clean ruthenium (0001) surface, reaction HfCp(NMe2)3 → C11H22HfN3* + H* (by C-H scission; HfCp(NMe2)3 = (cyclopentadienyl)tris(dimethylamido)hafnium) at a full inhibitor layer of aniline (bound by aniline → C6H6N* + ½ H2; 1.9 per nm²), 1.57 nm² cell
functional: r²SCAN+rVV10
reacting C-H distance at the transition state: 1.47 Å
reacting H-Ru distance at the transition state: 1.64 Å
reacting C-Ru distance at the transition state: 2.11 Å